DFT results

SCAN+rVV10 predicts that Y4Se3O2 (C2/m) has a D(E) averaged from about 0.4 eV below to about 0.4 eV above E_F of 0.310 states/eV per atom.

MACE-MPA-0 (machine-learned potential) gives a palladium dopant on a ruthenium site (next to 8 Al, 2 Co, 1 Ni and 3 Ru) in Al₆Ni₂CoRu₃ (Amm2) (1 out of 6) a substitution energy of -0.38 eV.

HISS gives CuC₄N₂H₄Cl₂ (C2/m) a max. atomic spin moment m_s of 0.722 μ_B.

DFT-PBEsol predicts that a chlorine dopant on a sulfur site in Pt₃Cs₂S₄ (Fmmm) (1 out of 16) has a total spin moment m_s of the cell of 1 μ_B and a max. atomic spin moment m_s of 0.154 μ_B.